Computed values

Within r2SCAN+rVV10, HgH10C6O2 [P21/c] is found to have a K0 of 14 GPa.

C₃Hf₂Nb₂ [C2/m, #12] was studied in DFT (r2SCAN), where its K0 equals 218 GPa.